| Crystal | Symmetry | Case | Theory | Remark | Result |
|---|---|---|---|---|---|
| 4H-SiC | - | substitutional fluorine impurity at the carbon site, 4H polytype, charge 0, spin 1/2, on the quasi-cubic site of C, about Cs symmetry, nucleus: C with 4 Si at 1.83 to 1.89 Å, 1.83 Å from the atom with the most spin, mean of 2 alike | r2SCAN on HSE06 geometries | in a test radical the isotropic part was over 25% off the all-electron value | ¹³C Fermi contact term a 25.8 MHz; dipolar ¹³C hyperfine coupling constant T (A∥ = a_iso + 2T) 2.35 MHz |
| C | Fd-3m, #227 | complex formed by a carbon self-interstitial and the hydrogen interstitial, charge 0, spin 1/2, about Cs symmetry, nucleus: C with 4 C at 1.50 to 1.56 Å, 2.21 Å from the atom with the most spin, mean of 2 alike | PBEsol on HSE06 geometries | - | ¹³C Fermi contact term a 37.5 MHz; dipolar ¹³C hyperfine coupling constant T (A∥ = a_iso + 2T) 3.48 MHz; N↑ − N↓ in the atom's Voronoi cell 0.032 electrons |